Calculated properties

LDA predicts that the (100) face of RuPdGeSi (space group P2₁) (14.4 Å film) (remark: doubtful: it includes the strain energy of another functional's geometry) has a γ_surf of 1.70 J/m2.